According to r2SCAN, a random alloy of Pt3Ge0.25Al0.75 (I4/mcm) has a heat of formation of -0.6 eV atom⁻¹.